Simulation summary

Crystal & System & Theory & Remark & Barrier height measured from the adsorbed state [eV] & ETS relative to the separated reactants [eV] \\
\hline
disordered RuO2 on Ru(0001) with an OH density of 3.8 nm⁻² (ruthenium native-oxide model) & reaction RuCp2 → C10H9Ru* + H* (by C-H scission; RuCp2 = bis(cyclopentadienyl)ruthenium), lateral cell area: 1.57 nm² & rev-vdW-DF2//r²SCAN+rVV10 & r2SCAN+rVV10 missed its lab check on barriers; a higher saddle may lie on the way; a lower path may exist; its electronic state is in doubt; one patch of a glass that a learned potential made & 1.91 & 1.02 \\